Relaxed structures from a DFT study of these cases:
- Si on Ga's site with added H near the interface of pseudomorphic Al0.25Ga0.75N on GaN(0001)
- Si on Ga's site near the interface of pseudomorphic Al0.25Ga0.75N on GaN(0001)

They can include metastable forms and reference structures, such as a clean host or a free molecule. Learned potentials proposed many of the starting structures, and made any amorphous part.

A periodic cell (Al20Ga139HN160Si, charge +1, net moment 1 μB), relaxed in r2SCAN:
321
Lattice="12.7344 0 0 0 11.0283 0 0 0 25.7721" pbc="T T T"
N -0.001 1.843 0.705
N 3.187 1.84 0.662
N 6.367 1.842 0.711
N 9.55 1.84 0.663
N 1.592 4.599 0.717
N 4.779 4.596 0.708
N 7.956 4.596 0.707
N 11.144 4.599 0.715
N 0.001 7.354 0.673
N 3.183 7.354 0.714
N 6.367 7.357 0.663
N 9.553 7.355 0.715
N 1.592 10.111 0.715
N 4.777 10.113 0.707
N 7.959 10.112 0.708
N 11.142 10.111 0.715
Ga 1.598 0.931 1.319
Ga 4.772 0.924 1.33
Ga 7.963 0.925 1.328
Ga 11.137 0.928 1.325
Ga -0.001 3.676 1.334
Ga 3.189 3.671 1.325
Ga 6.367 3.678 1.341
Ga 9.547 3.672 1.324
Ga 1.587 6.44 1.335
Ga 4.784 6.436 1.325
Ga 7.951 6.437 1.323
Ga 11.149 6.439 1.335
Ga 3.19 9.194 1.329
Ga 6.367 9.188 1.329
Ga 9.547 9.195 1.335
Ga 12.733 9.186 1.33
N 1.596 0.932 3.28
N 4.774 0.922 3.294
N 7.96 0.923 3.289
N 11.141 0.93 3.288
N 0 3.672 3.291
N 3.191 3.673 3.286
N 6.367 3.68 3.297
N 9.546 3.677 3.283
N 1.589 6.441 3.314
N 4.781 6.435 3.286
N 7.953 6.435 3.282
N 11.15 6.44 3.312
N -0.001 9.19 3.307
N 3.193 9.196 3.285
N 6.367 9.191 3.292
N 9.546 9.198 3.291
Ga 0.003 1.836 3.92
Ga 3.187 1.84 3.924
Ga 6.369 1.843 3.921
Ga 9.546 1.844 3.921
Ga 1.596 4.582 3.899
Ga 4.778 4.598 3.921
Ga 7.958 4.599 3.92
Ga 11.14 4.583 3.903
Ga 0.001 7.358 3.934
Ga 3.201 7.364 3.903
Ga 6.369 7.355 3.922
Ga 9.536 7.36 3.902
Ga 1.607 10.124 3.878
Ga 4.781 10.114 3.923
Ga 7.954 10.116 3.921
Ga 11.129 10.123 3.901
N 1.618 10.134 5.837
N 0.009 1.831 5.895
N 3.184 1.834 5.895
N 6.367 1.843 5.882
N 9.544 1.843 5.881
N 1.598 4.569 5.859
N 4.773 4.602 5.885
N 7.959 4.601 5.881
N 11.142 4.573 5.865
N 3.21 7.378 5.872
N 6.368 7.358 5.882
N 9.527 7.365 5.861
N 4.77 10.11 5.896
N 7.956 10.113 5.885
N 11.127 10.13 5.872
N 0.006 7.371 5.997
Ga 1.676 6.387 6.432
Ga 11.067 6.395 6.442
Ga 0.015 9.299 6.413
Ga 1.602 0.918 6.51
Ga 4.785 0.923 6.516
Ga 7.955 0.923 6.517
Ga 11.13 0.94 6.515
Ga 0.003 3.672 6.513
Ga 3.195 3.668 6.517
Ga 6.368 3.681 6.518
Ga 9.539 3.674 6.519
Ga 4.79 6.437 6.518
Ga 7.947 6.435 6.519
Ga 3.177 9.208 6.504
Ga 6.367 9.192 6.517
Ga 9.542 9.195 6.513
N 1.636 6.409 8.421
N 11.133 6.438 8.432
Ga 0.031 7.392 8.402
N 1.596 0.767 8.524
N 4.778 0.921 8.473
N 7.959 0.923 8.474
N 11.141 0.924 8.471
N 0.014 3.655 8.476
N 3.171 3.654 8.476
N 6.363 3.688 8.477
N 9.559 3.689 8.476
N 7.963 6.444 8.477
N 4.757 6.456 8.478
N 6.346 9.194 8.477
N 9.575 9.193 8.475
N 0.133 9.316 8.47
N 3.046 9.267 8.523
Ga 3.198 1.823 9.122
Ga 6.372 1.847 9.117
Ga 9.544 1.849 9.114
Ga 12.725 1.819 9.124
Ga 1.592 4.582 9.123
Ga 4.767 4.599 9.116
Ga 7.96 4.604 9.118
Ga 11.154 4.592 9.12
Ga 3.171 7.359 9.128
Ga 6.366 7.355 9.118
Ga 9.55 7.359 9.125
Si 1.6 10.117 9.107
Ga 4.774 10.131 9.124
Ga 7.955 10.115 9.114
Ga 11.141 10.134 9.122
H 12.683 7.197 10.306
N 1.582 10.104 10.897
N 3.183 1.831 11.062
N 6.365 1.835 11.069
N 9.549 1.837 11.064
N 12.733 1.834 11.068
N 1.593 4.596 11.072
N 4.768 4.597 11.069
N 7.96 4.597 11.072
N 11.14 4.598 11.073
N 3.174 7.347 11.07
N 9.553 7.346 11.076
N 6.364 7.353 11.066
N 4.771 10.109 11.067
N 7.957 10.107 11.067
N 11.147 10.11 11.065
N 12.729 7.331 11.307
Ga 1.593 0.93 11.695
Ga 4.78 0.92 11.72
Ga 7.957 0.918 11.716
Ga 11.131 0.927 11.721
Ga 3.188 3.669 11.719
Ga 6.366 3.676 11.705
Ga 9.542 3.668 11.718
Ga 12.732 3.677 11.715
Ga 4.784 6.431 11.718
Ga 7.947 6.432 11.72
Ga 3.189 9.186 11.687
Ga 6.369 9.187 11.717
Ga 9.545 9.187 11.711
Ga 12.727 9.231 11.726
Ga 1.643 6.393 11.784
Ga 11.076 6.394 11.796
N 1.622 0.922 13.644
N 6.365 3.676 13.648
N 3.17 9.194 13.623
N 4.744 0.935 13.669
N 7.988 0.935 13.671
N 11.11 0.934 13.671
N 3.181 3.634 13.671
N 9.549 3.638 13.674
N -0.001 3.673 13.654
N 1.57 6.441 13.711
N 11.159 6.442 13.72
N 4.803 6.452 13.671
N 7.925 6.451 13.675
N 0.009 9.162 13.664
N 6.364 9.153 13.67
N 9.552 9.187 13.651
Ga -0.001 1.832 14.292
Al 3.183 1.832 14.276
Ga 6.367 1.839 14.295
Al 9.546 1.836 14.284
Ga 1.593 4.58 14.316
Ga 4.774 4.593 14.297
Ga 7.956 4.593 14.297
Ga 11.138 4.579 14.319
Al 0 7.35 14.294
Ga 3.191 7.357 14.307
Al 6.365 7.351 14.284
Ga 9.536 7.355 14.318
Ga 1.595 10.11 14.308
Ga 4.772 10.108 14.289
Ga 7.956 10.109 14.296
Ga 11.138 10.11 14.301
N 3.179 1.835 16.165
N 9.55 1.836 16.172
N 0.001 1.87 16.243
N 6.364 1.873 16.245
N 4.803 4.577 16.247
N 7.926 4.576 16.248
N -0.001 7.355 16.177
N 6.365 7.351 16.172
N 1.623 10.091 16.249
N 4.74 10.089 16.24
N 7.988 10.09 16.247
N 11.111 10.089 16.248
N 1.559 4.573 16.259
N 11.173 4.572 16.262
N 3.185 7.392 16.252
N 9.546 7.389 16.261
Ga 1.597 0.923 16.86
Ga 4.766 0.921 16.852
Ga 7.963 0.922 16.856
Ga 11.135 0.922 16.857
Al -0.001 3.671 16.86
Ga 3.184 3.664 16.859
Al 6.365 3.675 16.851
Ga 9.546 3.666 16.862
Ga 1.585 6.437 16.859
Ga 4.782 6.436 16.859
Ga 7.948 6.434 16.862
Ga 11.146 6.436 16.861
Al 3.184 9.191 16.858
Ga 6.364 9.182 16.854
Al 9.547 9.191 16.857
Ga 12.732 9.184 16.863
N -0.001 3.673 18.745
N 6.365 3.676 18.739
N 3.182 9.191 18.743
N 9.55 9.192 18.743
N 1.624 0.938 18.81
N 4.74 0.937 18.805
N 7.991 0.938 18.808
N 11.109 0.938 18.809
N 3.183 3.636 18.81
N 9.548 3.637 18.813
N 1.558 6.452 18.811
N 4.807 6.452 18.81
N 7.924 6.452 18.813
N 11.175 6.452 18.812
N -0.001 9.153 18.812
N 6.365 9.152 18.807
Ga -0.001 1.843 19.419
Al 3.183 1.837 19.415
Ga 6.366 1.845 19.413
Al 9.549 1.837 19.415
Ga 1.586 4.591 19.416
Ga 4.78 4.591 19.416
Ga 7.951 4.591 19.417
Ga 11.147 4.591 19.417
Al -0.001 7.352 19.417
Ga 3.183 7.359 19.417
Al 6.365 7.353 19.415
Ga 9.549 7.359 19.417
Ga 1.597 10.106 19.419
Ga 4.769 10.107 19.416
Ga 7.963 10.106 19.415
Ga 11.135 10.106 19.418
N 3.183 1.839 21.301
N 9.55 1.838 21.301
N 0 7.353 21.303
N 6.366 7.353 21.301
N -0.001 1.876 21.374
N 6.366 1.877 21.368
N 1.558 4.577 21.372
N 4.807 4.577 21.371
N 7.925 4.577 21.372
N 11.175 4.577 21.373
N 3.183 7.391 21.372
N 9.55 7.391 21.372
N 1.624 10.091 21.373
N 4.741 10.091 21.371
N 7.991 10.091 21.371
N 11.109 10.091 21.373
Ga 1.598 0.923 21.974
Ga 4.769 0.924 21.972
Ga 7.964 0.924 21.972
Ga 11.135 0.923 21.974
Al -0.001 3.678 21.975
Ga 3.183 3.67 21.973
Al 6.366 3.676 21.973
Ga 9.55 3.669 21.973
Ga 1.585 6.438 21.975
Ga 4.781 6.438 21.973
Ga 7.952 6.438 21.973
Ga 11.148 6.438 21.975
Ga -0.001 9.183 21.976
Al 3.183 9.191 21.976
Ga 6.366 9.184 21.972
Al 9.55 9.191 21.975
N 1.627 0.94 23.931
N 4.741 0.941 23.927
N 7.993 0.941 23.928
N 11.107 0.94 23.93
N 3.183 3.638 23.93
N 9.551 3.638 23.93
N 0 3.68 23.869
N 6.367 3.677 23.864
N 1.556 6.455 23.933
N 4.81 6.455 23.93
N 7.924 6.455 23.93
N 11.178 6.456 23.932
N -0.001 9.151 23.933
N 3.183 9.191 23.869
N 6.367 9.152 23.928
N 9.551 9.192 23.869
Ga -0.001 1.844 24.523
Al 3.185 1.84 24.534
Ga 6.367 1.844 24.527
Al 9.55 1.84 24.535
Ga 1.589 4.596 24.53
Ga 4.78 4.594 24.526
Ga 7.954 4.594 24.525
Ga 11.145 4.596 24.529
Al 0 7.353 24.54
Ga 3.183 7.357 24.528
Al 6.367 7.355 24.535
Ga 9.551 7.357 24.529
Ga 1.595 10.109 24.529
Ga 4.773 10.11 24.525
Ga 7.961 10.11 24.526
Ga 11.139 10.109 24.529

A periodic cell (Al20Ga139HN160Si, charge +2), relaxed in r2SCAN:
321
Lattice="12.7344 0 0 0 11.0283 0 0 0 25.7721" pbc="T T T"
N 3.185 1.846 0.671
N 6.365 1.845 0.717
N 9.548 1.844 0.671
N 12.732 1.848 0.714
N 1.588 4.601 0.722
N 4.775 4.601 0.719
N 7.955 4.6 0.717
N 11.142 4.6 0.72
N 3.181 7.357 0.718
N 6.364 7.358 0.674
N 9.549 7.358 0.718
N 12.732 7.357 0.676
N 1.593 10.114 0.721
N 4.774 10.115 0.716
N 7.957 10.113 0.716
N 11.138 10.114 0.719
Ga 1.596 0.935 1.32
Ga 4.77 0.927 1.331
Ga 7.961 0.927 1.33
Ga 11.135 0.931 1.325
Ga 3.183 3.677 1.333
Ga 6.365 3.682 1.343
Ga 9.547 3.677 1.33
Ga 12.732 3.682 1.344
Ga 1.585 6.442 1.335
Ga 4.778 6.442 1.334
Ga 7.95 6.441 1.331
Ga 11.144 6.441 1.333
Ga 3.187 9.193 1.335
Ga 6.365 9.19 1.332
Ga 9.545 9.194 1.339
Ga 12.731 9.19 1.326
N 1.595 0.94 3.285
N 4.771 0.926 3.3
N 7.958 0.925 3.295
N 11.14 0.934 3.293
N 3.182 3.683 3.301
N 6.363 3.683 3.303
N 9.547 3.683 3.296
N 12.732 3.682 3.309
N 1.586 6.445 3.309
N 4.77 6.444 3.303
N 7.953 6.441 3.296
N 11.143 6.441 3.304
N 3.189 9.194 3.297
N 6.364 9.194 3.299
N 9.544 9.194 3.301
N 12.731 9.2 3.301
Ga 0.001 1.844 3.918
Ga 3.185 1.848 3.921
Ga 6.367 1.845 3.919
Ga 9.545 1.847 3.919
Ga 1.59 4.601 3.92
Ga 4.775 4.605 3.922
Ga 7.955 4.603 3.919
Ga 11.138 4.599 3.92
Ga 3.181 7.362 3.926
Ga 6.364 7.358 3.926
Ga 9.544 7.356 3.92
Ga 12.729 7.362 3.921
Ga 1.604 10.129 3.872
Ga 4.777 10.116 3.922
Ga 7.953 10.116 3.92
Ga 11.128 10.125 3.896
N 1.614 10.143 5.836
N 0.008 1.837 5.9
N 3.184 1.847 5.896
N 6.367 1.845 5.884
N 9.546 1.844 5.882
N 1.587 4.607 5.893
N 4.771 4.609 5.889
N 7.954 4.602 5.884
N 11.143 4.599 5.891
N 3.169 7.372 5.912
N 6.36 7.356 5.891
N 9.548 7.353 5.89
N 12.727 7.392 5.919
N 4.768 10.113 5.9
N 7.956 10.11 5.888
N 11.125 10.131 5.873
Ga 0.01 9.267 6.374
Ga 1.604 0.927 6.494
Ga 4.784 0.928 6.51
Ga 7.955 0.921 6.51
Ga 11.132 0.937 6.506
Ga 3.187 3.687 6.504
Ga 6.364 3.683 6.513
Ga 9.539 3.68 6.503
Ga 12.733 3.679 6.51
Ga 1.579 6.44 6.504
Ga 4.769 6.444 6.517
Ga 7.95 6.435 6.515
Ga 11.134 6.437 6.5
Ga 3.17 9.214 6.497
Ga 6.365 9.191 6.512
Ga 9.544 9.189 6.505
N 0.181 9.473 8.425
N 1.627 0.823 8.523
N 4.786 0.918 8.47
N 7.955 0.903 8.47
N 11.147 0.913 8.469
N 0.007 3.647 8.482
N 9.52 3.647 8.465
N 3.193 3.656 8.467
N 6.355 3.683 8.476
N 1.579 6.412 8.486
N 7.945 6.432 8.477
N 11.099 6.374 8.475
N 4.736 6.461 8.481
H 0.439 8.489 8.467
N 6.347 9.185 8.474
N 9.577 9.172 8.473
N 3.051 9.281 8.526
Ga 3.229 1.839 9.126
Ga 6.377 1.842 9.114
Ga 9.534 1.818 9.112
Ga 12.726 1.815 9.125
Ga 1.623 4.524 9.125
Ga 11.094 4.499 9.119
Ga 4.773 4.607 9.117
Ga 7.945 4.594 9.118
Ga 6.354 7.35 9.117
Ga 9.525 7.34 9.132
Ga 3.157 7.363 9.141
Ga 4.789 10.13 9.123
Ga 7.953 10.101 9.112
Ga 11.116 10.132 9.123
Si 1.669 10.206 9.12
Ga 12.682 6.852 9.317
N 1.599 10.118 10.892
N 0.002 1.825 11.065
N 3.191 1.835 11.063
N 6.371 1.832 11.065
N 9.554 1.825 11.059
N 1.595 4.588 11.071
N 4.769 4.597 11.067
N 7.961 4.59 11.069
N 11.138 4.583 11.068
N 6.362 7.348 11.063
N 9.548 7.339 11.076
N 12.728 7.309 11.118
N 3.173 7.351 11.075
N 4.78 10.109 11.063
N 7.961 10.101 11.062
N 11.154 10.096 11.053
Ga 1.599 0.936 11.704
Ga 4.787 0.92 11.723
Ga 7.96 0.911 11.717
Ga 11.138 0.915 11.72
Ga 3.194 3.67 11.728
Ga 6.367 3.672 11.707
Ga 9.539 3.658 11.724
Ga 12.732 3.667 11.717
Ga 4.783 6.43 11.722
Ga 7.945 6.424 11.723
Ga 0 9.184 11.68
Ga 3.2 9.189 11.69
Ga 6.373 9.181 11.719
Ga 9.546 9.18 11.71
Ga 1.623 6.406 11.768
Ga 11.094 6.403 11.773
N 1.624 0.92 13.643
N 0 3.668 13.648
N 6.365 3.672 13.645
N 0.015 9.148 13.623
N 3.173 9.193 13.618
N 9.554 9.183 13.643
N 4.746 0.932 13.667
N 7.99 0.931 13.666
N 11.113 0.927 13.663
N 3.182 3.633 13.671
N 9.55 3.632 13.671
N 1.565 6.44 13.689
N 4.803 6.449 13.669
N 7.925 6.446 13.671
N 11.167 6.44 13.694
N 6.366 9.15 13.666
Ga 0 1.828 14.295
Al 3.186 1.829 14.28
Ga 6.37 1.836 14.299
Al 9.549 1.829 14.284
Ga 1.592 4.58 14.313
Ga 4.777 4.591 14.301
Ga 7.956 4.589 14.301
Ga 11.14 4.578 14.313
Al 0.001 7.348 14.283
Al 6.366 7.348 14.285
Ga 9.54 7.35 14.311
Ga 3.189 7.354 14.302
Ga 1.593 10.103 14.297
Ga 4.776 10.106 14.292
Ga 7.959 10.105 14.298
Ga 11.146 10.1 14.289
N 3.18 1.832 16.164
N 9.552 1.833 16.169
N 0.002 1.868 16.239
N 6.366 1.87 16.244
N 4.804 4.574 16.246
N 7.928 4.573 16.246
N 6.366 7.349 16.17
N -0.001 7.353 16.165
N 3.183 7.389 16.243
N 1.621 10.087 16.237
N 4.741 10.087 16.237
N 7.99 10.088 16.243
N 11.116 10.084 16.234
N 1.56 4.573 16.252
N 11.174 4.571 16.252
N 9.549 7.385 16.25
Ga 1.598 0.919 16.86
Ga 4.768 0.919 16.856
Ga 7.965 0.919 16.859
Ga 11.136 0.917 16.856
Al -0.001 3.67 16.858
Ga 3.184 3.663 16.861
Al 6.366 3.673 16.855
Ga 9.548 3.663 16.863
Ga 1.585 6.436 16.859
Ga 4.782 6.435 16.86
Ga 7.949 6.432 16.863
Ga 11.149 6.434 16.86
Ga -0.001 9.18 16.862
Al 3.183 9.189 16.855
Ga 6.366 9.179 16.857
Al 9.551 9.188 16.853
N -0.001 3.673 18.742
N 6.366 3.675 18.74
N 3.182 9.19 18.739
N 9.551 9.19 18.738
N 1.624 0.936 18.808
N 4.741 0.936 18.806
N 7.991 0.937 18.808
N 11.11 0.935 18.806
N 3.183 3.636 18.809
N 9.549 3.636 18.811
N 1.558 6.452 18.807
N 4.806 6.452 18.809
N 7.925 6.451 18.811
N 11.176 6.451 18.809
N 0 9.151 18.809
N 6.365 9.152 18.807
Ga -0.001 1.842 19.42
Al 3.183 1.836 19.417
Ga 6.366 1.844 19.418
Al 9.55 1.836 19.416
Ga 1.585 4.59 19.419
Ga 4.78 4.591 19.419
Ga 7.951 4.59 19.42
Ga 11.147 4.59 19.419
Al -0.001 7.351 19.418
Ga 3.182 7.358 19.419
Al 6.366 7.352 19.417
Ga 9.55 7.358 19.419
Ga 1.597 10.105 19.421
Ga 4.769 10.105 19.419
Ga 7.964 10.105 19.418
Ga 11.136 10.105 19.42
N 3.182 1.839 21.303
N 9.55 1.839 21.303
N -0.001 7.353 21.304
N 6.366 7.353 21.303
N -0.001 1.877 21.374
N 6.366 1.877 21.372
N 1.558 4.578 21.373
N 4.807 4.577 21.373
N 7.925 4.577 21.374
N 11.174 4.578 21.373
N 3.182 7.391 21.374
N 9.55 7.391 21.373
N 1.623 10.091 21.375
N 4.741 10.091 21.373
N 7.991 10.091 21.372
N 11.109 10.091 21.374
Ga 1.597 0.924 21.978
Ga 4.768 0.924 21.976
Ga 7.964 0.924 21.976
Ga 11.134 0.924 21.977
Ga 3.182 3.67 21.977
Al 6.365 3.677 21.978
Ga 9.549 3.67 21.977
Al 12.733 3.678 21.977
Ga 1.584 6.438 21.978
Ga 4.781 6.438 21.977
Ga 7.951 6.438 21.977
Ga 11.148 6.438 21.977
Al 3.182 9.191 21.979
Ga 6.366 9.184 21.976
Al 9.549 9.191 21.978
Ga 12.733 9.184 21.978
N 1.625 0.943 23.936
N 4.739 0.942 23.933
N 7.992 0.942 23.934
N 11.106 0.942 23.935
N 3.182 3.641 23.935
N 9.549 3.64 23.935
N 6.365 3.679 23.872
N 12.733 3.681 23.872
N 1.555 6.456 23.936
N 4.808 6.457 23.935
N 7.922 6.457 23.935
N 11.176 6.457 23.936
N 3.182 9.193 23.873
N 6.365 9.153 23.934
N 9.549 9.193 23.872
N 12.733 9.153 23.937
Al 3.184 1.843 24.539
Ga 6.366 1.846 24.531
Al 9.548 1.842 24.54
Ga 12.732 1.847 24.528
Ga 1.587 4.597 24.533
Ga 4.777 4.597 24.532
Ga 7.953 4.596 24.53
Ga 11.144 4.597 24.532
Ga 3.182 7.358 24.53
Al 6.365 7.356 24.541
Ga 9.549 7.359 24.531
Al 12.733 7.355 24.542
Ga 1.594 10.111 24.531
Ga 4.771 10.111 24.529
Ga 7.96 10.111 24.53
Ga 11.136 10.111 24.53

A periodic cell (Al20Ga139HN160Si, charge +2), relaxed in r2SCAN:
321
Lattice="12.7344 0 0 0 11.0283 0 0 0 25.7721" pbc="T T T"
N 0.003 1.841 0.716
N 3.189 1.84 0.669
N 6.373 1.841 0.714
N 9.556 1.838 0.671
N 1.594 4.595 0.717
N 4.782 4.595 0.714
N 7.963 4.594 0.715
N 11.149 4.595 0.717
N 0.004 7.352 0.671
N 3.188 7.353 0.715
N 6.372 7.352 0.67
N 9.556 7.355 0.717
N 1.598 10.109 0.717
N 4.78 10.109 0.714
N 7.967 10.108 0.716
N 11.145 10.109 0.716
Ga 1.602 0.925 1.326
Ga 4.777 0.923 1.328
Ga 7.969 0.922 1.331
Ga 11.142 0.922 1.333
Ga 0.004 3.677 1.344
Ga 3.189 3.672 1.33
Ga 6.373 3.677 1.341
Ga 9.556 3.671 1.332
Ga 1.591 6.437 1.331
Ga 4.786 6.436 1.329
Ga 7.959 6.436 1.33
Ga 11.152 6.436 1.334
Ga 0.003 9.184 1.327
Ga 3.191 9.189 1.337
Ga 6.374 9.185 1.33
Ga 9.556 9.191 1.345
N 1.602 0.926 3.292
N 4.782 0.923 3.293
N 7.97 0.922 3.294
N 11.149 0.92 3.3
N 0.007 3.678 3.305
N 3.191 3.677 3.294
N 6.375 3.68 3.3
N 9.56 3.676 3.296
N 1.595 6.438 3.299
N 4.785 6.436 3.293
N 7.966 6.436 3.293
N 11.154 6.437 3.3
N 0.006 9.189 3.294
N 3.195 9.191 3.299
N 6.378 9.19 3.294
N 9.562 9.192 3.306
Ga 0.007 1.84 3.916
Ga 3.194 1.843 3.915
Ga 6.378 1.842 3.915
Ga 9.558 1.841 3.922
Ga 1.6 4.598 3.918
Ga 4.784 4.598 3.918
Ga 7.968 4.598 3.918
Ga 11.149 4.598 3.922
Ga 0.007 7.356 3.925
Ga 3.193 7.351 3.913
Ga 6.377 7.353 3.919
Ga 9.558 7.352 3.921
Ga 1.6 10.112 3.89
Ga 4.789 10.113 3.91
Ga 7.969 10.112 3.919
Ga 11.153 10.111 3.921
N 0.014 1.837 5.892
N 3.193 1.842 5.887
N 6.38 1.843 5.879
N 9.564 1.841 5.886
N 1.601 4.601 5.885
N 4.782 4.6 5.884
N 7.97 4.598 5.882
N 11.156 4.601 5.891
N 0.012 7.367 5.904
N 3.192 7.358 5.888
N 6.377 7.353 5.882
N 9.562 7.354 5.887
N 1.607 10.115 5.858
N 4.789 10.114 5.883
N 7.975 10.112 5.887
N 11.165 10.108 5.902
Ga 1.607 0.918 6.466
Ga 4.794 0.927 6.498
Ga 7.969 0.924 6.506
Ga 11.149 0.924 6.507
Ga 0.012 3.68 6.507
Ga 3.192 3.683 6.505
Ga 6.377 3.682 6.507
Ga 9.559 3.681 6.508
Ga 1.602 6.434 6.507
Ga 4.787 6.437 6.504
Ga 7.968 6.434 6.508
Ga 11.15 6.438 6.511
Ga 0.03 9.205 6.486
Ga 3.197 9.198 6.459
Ga 6.383 9.189 6.499
Ga 9.563 9.188 6.509
N 1.617 0.792 8.479
N 4.79 0.927 8.461
N 7.97 0.924 8.467
N 11.155 0.916 8.475
N 0.023 3.652 8.475
N 3.179 3.664 8.469
N 6.37 3.689 8.47
N 9.564 3.684 8.47
N 1.596 6.438 8.477
N 7.968 6.441 8.472
N 4.765 6.456 8.469
N 11.174 6.457 8.481
N 6.366 9.191 8.462
N 9.592 9.192 8.48
N 0.172 9.286 8.532
N 3.095 9.268 8.467
Si 1.66 10.143 8.981
Ga 0.002 1.82 9.103
Ga 3.214 1.837 9.099
Ga 9.556 1.845 9.103
Ga 6.383 1.851 9.101
Ga 1.6 4.593 9.111
Ga 4.775 4.602 9.1
Ga 7.967 4.601 9.104
Ga 11.158 4.592 9.095
Ga 9.558 7.35 9.108
Ga 0.028 7.367 9.103
Ga 3.177 7.357 9.1
Ga 6.374 7.353 9.102
Ga 4.801 10.134 9.091
Ga 7.969 10.117 9.09
Ga 11.171 10.126 9.103
N 1.783 10.178 10.788
N 3.183 1.835 11.046
H 1.129 9.425 10.984
N 4.818 10.126 11.04
N 7.936 10.122 11.047
N -0.001 1.815 11.055
N 6.368 1.844 11.056
N 9.55 1.83 11.056
N 1.589 4.604 11.066
N 4.768 4.597 11.055
N 7.961 4.594 11.06
N 11.14 4.566 11.053
N 9.547 7.345 11.07
N 12.717 7.347 11.067
N 3.176 7.36 11.052
N 6.364 7.351 11.055
N 11.093 10.115 11.064
Ga 4.788 0.932 11.706
Ga 7.952 0.927 11.709
Ga 11.128 0.932 11.727
Ga 1.595 0.959 11.697
Ga 0.003 3.67 11.699
Ga 3.185 3.68 11.706
Ga 6.365 3.68 11.695
Ga 9.537 3.661 11.708
Ga 1.596 6.431 11.73
Ga 4.781 6.425 11.704
Ga 7.944 6.422 11.711
Ga 11.098 6.362 11.715
Ga 3.303 9.172 11.685
Ga 6.377 9.182 11.706
Ga 9.459 9.183 11.701
Ga 12.274 8.965 11.923
N 1.611 0.91 13.631
N 6.359 3.674 13.636
N 12.73 3.664 13.637
N 3.164 9.191 13.603
N 9.539 9.185 13.641
N 4.738 0.932 13.654
N 7.982 0.932 13.662
N 11.102 0.931 13.671
N 3.175 3.63 13.656
N 9.543 3.635 13.661
N 1.551 6.446 13.671
N 4.795 6.449 13.656
N 7.92 6.447 13.663
N 11.167 6.441 13.664
N 6.355 9.15 13.658
N 12.69 9.133 13.726
Al 3.18 1.829 14.268
Ga 6.361 1.839 14.29
Al 9.535 1.839 14.283
Ga 12.726 1.831 14.295
Ga 1.589 4.58 14.295
Ga 4.769 4.589 14.29
Ga 7.949 4.59 14.292
Ga 11.133 4.576 14.299
Ga 3.179 7.346 14.29
Al 6.358 7.346 14.276
Ga 9.536 7.343 14.301
Al 12.727 7.304 14.328
Ga 1.589 10.102 14.288
Ga 4.769 10.11 14.289
Ga 7.939 10.109 14.3
Ga 11.088 10.133 14.352
N 3.171 1.827 16.153
N 9.543 1.833 16.167
N 6.358 1.868 16.237
N 12.73 1.865 16.236
N 1.555 4.57 16.238
N 4.797 4.572 16.236
N 7.921 4.572 16.239
N 11.167 4.569 16.242
N 6.359 7.347 16.162
N 12.726 7.338 16.191
N 3.175 7.386 16.233
N 9.544 7.383 16.244
N 1.61 10.08 16.225
N 4.731 10.085 16.231
N 7.98 10.085 16.242
N 11.096 10.089 16.27
Al 6.359 3.671 16.848
Ga 1.592 0.915 16.857
Ga 4.76 0.918 16.852
Ga 7.956 0.919 16.859
Ga 11.127 0.928 16.871
Ga 3.178 3.659 16.853
Ga 9.54 3.663 16.859
Al 12.729 3.67 16.852
Ga 1.586 6.426 16.866
Ga 4.775 6.431 16.854
Ga 7.942 6.43 16.857
Ga 11.134 6.424 16.871
Al 3.175 9.184 16.85
Ga 6.356 9.176 16.855
Al 9.533 9.181 16.866
Ga 12.726 9.174 16.867
N 6.361 3.672 18.733
N 12.73 3.67 18.736
N 3.176 9.186 18.733
N 9.542 9.184 18.745
N 1.62 0.931 18.802
N 4.736 0.933 18.799
N 7.986 0.934 18.806
N 11.105 0.936 18.812
N 3.179 3.631 18.801
N 9.545 3.634 18.806
N 1.556 6.446 18.809
N 4.802 6.448 18.802
N 7.92 6.448 18.805
N 11.169 6.446 18.813
N 6.359 9.148 18.803
N 12.729 9.148 18.809
Al 3.179 1.833 19.414
Ga 6.361 1.841 19.416
Al 9.544 1.835 19.419
Ga 12.732 1.841 19.422
Ga 1.583 4.585 19.419
Ga 4.776 4.587 19.415
Ga 7.947 4.587 19.418
Ga 11.144 4.584 19.422
Al 6.361 7.348 19.414
Al 12.73 7.346 19.419
Ga 3.18 7.355 19.419
Ga 9.543 7.353 19.424
Ga 1.593 10.101 19.422
Ga 4.763 10.102 19.416
Ga 7.956 10.103 19.421
Ga 11.13 10.102 19.422
N 3.181 1.835 21.299
N 9.548 1.835 21.303
N 6.365 7.349 21.299
N 12.733 7.349 21.302
N -0.001 1.873 21.372
N 6.364 1.873 21.368
N 1.557 4.572 21.37
N 4.806 4.573 21.368
N 7.924 4.573 21.37
N 11.174 4.572 21.373
N 3.182 7.388 21.37
N 9.548 7.386 21.374
N 1.623 10.088 21.372
N 4.74 10.087 21.369
N 7.989 10.088 21.372
N 11.108 10.087 21.373
Ga 1.597 0.92 21.978
Ga 4.767 0.92 21.975
Ga 7.963 0.921 21.978
Ga 11.134 0.92 21.978
Al -0.001 3.673 21.979
Ga 3.182 3.665 21.976
Al 6.365 3.673 21.976
Ga 9.548 3.666 21.978
Ga 1.584 6.434 21.977
Ga 4.781 6.434 21.976
Ga 7.949 6.434 21.978
Ga 11.147 6.434 21.979
Al 3.182 9.188 21.978
Ga 6.364 9.18 21.977
Al 9.548 9.188 21.979
Ga 12.732 9.179 21.979
N 1.628 0.938 23.934
N 4.742 0.938 23.931
N 7.995 0.938 23.933
N 11.109 0.938 23.933
N 3.185 3.635 23.931
N 9.552 3.635 23.933
N 0.001 3.675 23.871
N 6.368 3.675 23.868
N 1.558 6.451 23.932
N 4.812 6.452 23.931
N 7.926 6.452 23.933
N 11.179 6.452 23.934
N 0.001 9.149 23.934
N 6.368 9.149 23.932
N 3.185 9.189 23.87
N 9.552 9.189 23.87
Ga 0.001 1.842 24.532
Al 3.186 1.838 24.539
Ga 6.369 1.842 24.53
Al 9.553 1.837 24.541
Ga 1.59 4.592 24.532
Ga 4.781 4.592 24.53
Ga 7.957 4.592 24.531
Ga 11.148 4.592 24.533
Al 0.002 7.35 24.541
Ga 3.185 7.354 24.53
Al 6.369 7.351 24.54
Ga 9.553 7.355 24.532
Ga 1.597 10.106 24.531
Ga 4.774 10.106 24.53
Ga 7.965 10.106 24.531
Ga 11.14 10.106 24.532
